Calculated properties

formula, system, theory, remark, out-of-plane electric field in the film (negative if it opposes the polarization) [MV/cm]
shorted thin-film capacitor of wurtzite-structured AlN(0001) with Ti-terminated TiN(111) as top and bottom electrodes, "8 cation planes thick, rock-salt TiN strained to fit the film, abrupt single-domain model, with 1 N added for each outermost cation at its top interface, polarized away from the top interface", r²SCAN+rVV10, not checked against measurements; an electrode reconstructed, -6.9
shorted metal-insulator-metal capacitor with WSi2(110) electrodes and a wurtzite Al0.86B0.14N(0001) dielectric, "8 cation planes thick, ordered alloy with zigzag chains of the rarer cation, tetragonal WSi2 strained to fit the film, single domain", LDA on r²SCAN+rVV10 geometries, not checked against measurements; an interface reacted, -2.8
(001)-oriented polar orthorhombic Hf0.5Zr0.5O2 (space group Pca2_1) between short-circuited titanium-terminated TiN(111) electrodes, "8 cation planes thick, ordered alloy, rock-salt TiN strained to fit the film, abrupt single-domain model, polarization counted from cubic fluorite, with Hf in place of all the outermost cations at its top interface, polarized toward the top interface", LDA on r²SCAN+rVV10 geometries, not checked against measurements, 0.7
a shorted capacitor of wurtzite Al0.67Sc0.33N (0001) between Mo(110) electrodes, "8 cation planes thick, ordered alloy with zigzag chains of the rarer cation, bcc Mo strained to fit the film, single domain, with Y in place of all the outermost cations at its top interface, polarized toward the top interface", TASK on r²SCAN+rVV10 geometries, not checked against measurements; an interface reacted, 4.7